1. CoNiO₄Pd₂ [C2/m]: r2SCAN meta-GGA calculated E_gap 0.00 eV
2. O₃S₃W₂ [Cmm2]: PBE+D3(BJ) mass per unit volume 4.735 g/cm3, average nearest-neighbor distance ⟨dNN⟩ 1.986 Å, cell parameter a 7.183 Å, unit-cell parameter b 9.080 Å, lattice parameter c 5.505 Å, average distance from the W site to its first coordination shell 2.009 Å